| Formula | System | Theory | Remark | Result |
|---|---|---|---|---|
| amorphous 1:3:6 indium-gallium-zinc oxide | metal with a share of the trapped electrons at interstitial H (charge -1; with two electrons trapped on metals) | LAK ΔSCF on r2SCAN geometries | not checked against measurements; a learned potential made the glass; some sites may ionize in a larger cell; most sites include a lasting rearrangement of the glass; most sites are probably less stable than at charge +1 | intersite spread in the chemical shift of the In 3d photoelectron binding energy (1σ, restricted to the 17 sites where that atom is In) 0.27 eV; intersite spread in the chemical shift of the Zn 2p photoelectron binding energy (1σ, restricted to the 29 sites where that atom is Zn) 0.33 eV |
| a-InGaO (In:Ga = 3:1) | nearest metal to an H on metal at interstitial H (charge -1) | HSE06 ΔSCF on r2SCAN geometries | not checked against measurements; a learned potential made the glass; some sites may ionize in a larger cell; some sites aren't minima in HSE06; some sites include a lasting rearrangement of the glass; most sites probably have a lower form | intersite spread in the chemical shift of the In 3d photoelectron binding energy (1σ, restricted to the 26 sites where that atom is In) 0.26 eV |